Task: estimate the GGA-PBEsol result for the magnesium rhodium nickel carbide MgRhNi$_{2}$C [No. 123].
Answer: second-order elastic constant C$_{33}$ 437.1 GPa, second-order elastic constant C$_{44}$ 68.26 GPa, ħω_p (directional average) 3.563 eV, Drude ħω_p (ab-plane component) 3.294 eV, Drude plasma energy ħω_p along the c axis 4.047 eV and orientationally averaged ρλ figure of merit 11.81 10⁻¹⁶ Ω m²

Q: What does SevenNet-l3i5 (machine-learned potential) give for Cs2KOCl [P4/mmm]?
A: The atomic volume is 36.3 A^3/atom.

Q: What does HSE06 hybrid DFT give for the Ru-Al compound Ru$_{2}$Al [No. 164] (remark: not the ground state)?
A: The computed E$_{g}$ is 0.00 eV.

Q: What does GGA-PBEsol give for SrSWO$_{6}$ [No. 143] (remark: without LO-TO splitting)?
A: The maximum zone-center phonon frequency (no LO-TO splitting) is 980 cm^-1.

Task: estimate the GGA-PBEsol result for ordered Cd$_{0.25}$Zn$_{0.75}$O [No. 38].
Answer: heat of formation -1.30 eV/atom

Task: estimate the PET-OMat-S (machine-learned potential) result for V$_{2}$HfSSe$_{5}$ [No. 156] (remark: doubtful: it includes the strain energy of another functional's geometry).
Answer: heat of formation -0.90 eV/atom

Task: estimate the r2SCAN meta-GGA result for the lanthanum cobalt gallium boride LaCo$_{2}$Ga$_{2}$B [No. 123] (+3.38% [100]/[001] shear strain).
Answer: DOS near E$_{F}$ (about ±0.2 eV) 0.407 states/eV per atom, spin polarisation in the vicinity of the Fermi level 41.34 %, maximum atom-resolved spin moment 0.917 μB, strain energy 4.778 meV per atom and stress in shear 2.991 GPa

Task: estimate the r2SCAN meta-GGA result for the tantalum gallium indium carbide Ta$_{4}$GaInC$_{2}$ [No. 187] (at the lattice parameters of Ta$_{4}$GaAlC$_{2}$).
Answer: average nearest-neighbor distance ⟨d$_{NN}$⟩ 2.331 Å and mean distance d$_{avg}$ of the 12 nearest atoms from the In site 3.022 Å